Calculated properties

PBEsol gives LaYScAlO6 in No. 146 (remark: doubtful: it includes the strain energy of another functional's geometry) an enthalpy of formation of -3.5 eV per atom. PBEsol predicts that the (001) face of MgAl4 in No. 12 (6.2 Å film) has a work function Φ of 4.3 eV. optB88-vdW predicts that a neutral Ta vacancy in TaNb2N3 in No. 187 (24-atom cell, from the pure elements) (remark: doubtful: it includes the strain energy of another functional's geometry) has a defect formation enthalpy ΔHf of 3.8 eV. LAK gives SnPbGeSiO8 in No. 47 (remark: doubtful: it includes the strain energy of another functional's geometry) an E_mix (ref. Sn2GeSiO8 and Pb2GeSiO8, both Pmmm) of -7.775 meV per atom. PBE predicts that a neutral interstitial Cu atom in La3YO6 in No. 156 (30-atom cell, from the pure elements) has a defect formation enthalpy ΔHf of 4.0 eV. revPBE gives the (010) face of Cs2AgCuO2 in No. 12 (11.8 Å film) a calculated VBM–CBM gap of 1.2 eV. r2SCAN gives WTi3O8 in No. 65 a largest local magnetic moment (spin contribution) of 0.384 μ_B. r2SCAN predicts that the (001) face of open-framework Si (Si24) (19.0 Å film, hydrogen-capped) has an ionization energy of 4.5 eV. WC gives the (110) face of PbBi in No. 123 (12.5 Å film) a work function Φ of 3.9 eV. PBEsol predicts that the (111) surface of diamond-cubic Ge in Fd-3m (16.4 Å film, hydrogen-capped) has an ionization energy of 4.4 eV. r2SCAN+D3(BJ) gives cubic InN a calculated energy of the lowest unoccupied state relative to the highest occupied state of 0.000 eV. HSE06@PBE gives a neutral S self-interstitial in InGa3Se3S in No. 156 (32-atom cell) a calculated energy of the lowest unoccupied state relative to the highest occupied state of 1.368 eV. rev-vdW-DF2 gives As substituting for S (site 3 of 4) in Mo3ReS8 in Pmm2 (12.5% As) a density of electronic states g(E) within roughly 0.4 eV on either side of the Fermi level of 0.020 states/eV per atom. PET-OMat-S (machine-learned potential) predicts that Nb3MoCN2 in No. 107 has an enthalpy of formation of -0.6 eV per atom. MACE-MPA-0 (machine-learned potential) predicts that a neutral N vacancy (next to 1 Al and 5 Sc) in ordered Sc0.75Al0.25N in No. 139 (32-atom cell, from the pure elements) has a defect formation enthalpy ΔHf of 3.3 eV. PBEsol gives the (110) face of TiTaC in No. 74 (6.5 Å film) a work function Φ of 4.0 eV.